We ran vdW-DF2 on cyclopentadienyl tris(dimethylamido)zirconium on clean W(110) (adsorbed without dissociation, 0.88/nm²) (remark: partly dissociated, with a bond stretched by over 18%) and found that its shortest Zr_ads–W_surf bond distance is 3.10 Å.